Sn(SeO3)2 (P21/c), self-trapped electron by r2SCAN → trapping energy 0.60 eV, energy level below the conduction band minimum 3.10 eV, lattice distortion energy 2.50 eV
Zn₂SiO₄ (zinc silicate) (#61), (011) surface, top layer SiO, then O, from the bulk band edges by HSE06 → ionization potential (IP) 8.34 eV
BaAg₂PdF₆ (#12), barium-on-silver antisite defect by r2SCAN with HSE06 band edges (remark: further charges may be stable) → transition level ε(0/+) measured from the VBM 1.70 eV, transition level ε(0/+) measured down from the CBM 1.59 eV
(110) NdMgSn surface (#139), top layer Mg, then NdSn by r2SCAN → work function φ 3.55 eV